Crystal & Case & Method & Remark & Initial-state O 1s binding-energy shift (relative to its element's mean in the defect-free film) [eV] & Initial-state O 1s binding-energy shift (relative to the same atom without the defect) [eV] \\
\hline
amorphous Ga-Zn oxide (Ga:Zn = 1:5) & O atom (bonded to 4 Zn; 3.55 Å from the defect) at an O vacancy (charge 0; the missing O was bonded to 1 Ga and 3 Zn; nearest metals Zn at 1.6 Å, Ga at 1.6 Å, Zn at 2.4 Å, Zn at 2.4 Å and Ga at 3.2 Å) & DFT-r2SCAN & not checked against measurements; a learned potential made the glass; with the core hole its sign may differ & 0.17 & -0.22 \\